Simulation summary

hybrid DFT (HSE06) predicts that the (100) face of monoclinic potassium tin bromide (K$_{2}$SnBr$_{4}$) (C2/m, no. 12) (12.4 Å thick layer) has a surface energy of 0.08 J/m².
DFT (r2SCAN) gives the (010) face of orthorhombic Mn$_{2}$Fe$_{3}$Al$_{3}$ intermetallic (Immm, no. 71) (7.9 Å thick layer) (remark: doubtful: it includes the strain energy of another functional's geometry) a surface energy of 2.16 J/m².